First-principles data

crystal  space group  method  remark  AlN–InN mixing energy (F-43m endmembers as reference) [meV atom⁻¹]
tetragonal ordered Al0.5In0.5N  P-4m2, no. 115  HSE06 hybrid DFT  doubtful: it includes the strain energy of another functional's geometry  64.31